formula  space group  functional  result
TeClF3  No. 76  r2SCAN+rVV10  F 2p electron count per atom (filled states) 5.6; mean energy of the filled fluorine 2p states measured from the valence band edge -3.60 eV
LiEu4Ti3O12  P-1  r2SCAN  Eu 5d electron count per atom (filled states) 1.1; mean energy of the filled europium 5d states measured from the Fermi level -3.90 eV; Eu 4f electron count per atom (filled states) 6.3; mean energy of the filled europium 4f states measured from the Fermi level -1.04 eV; Ti 3d electron count per atom (filled states) 2.0; mean energy of the filled titanium 3d states measured from the Fermi level -4.46 eV
BaMn2Ru4O11  No. 15  r2SCAN+U  Ba 5p electron count per atom (filled states) 5.9; mean energy of the filled barium 5p states measured from the Fermi level -12.48 eV; Mn 3d electron count per atom (filled states) 5.0; mean energy of the filled manganese 3d states measured from the Fermi level -3.91 eV; Ru 4d electron count per atom (filled states) 6.0; mean energy of the filled ruthenium 4d states measured from the Fermi level -3.47 eV
Y2Ir3Si  P63/mmc  r2SCAN  Y 4d electron count per atom (filled states) 2.2; mean energy of the filled yttrium 4d states measured from the Fermi level -2.80 eV; Ir 5d electron count per atom (filled states) 8.0; mean energy of the filled iridium 5d states measured from the Fermi level -2.92 eV; Si 3p electron count per atom (filled states) 2.8; mean energy of the filled silicon 3p states measured from the Fermi level -4.39 eV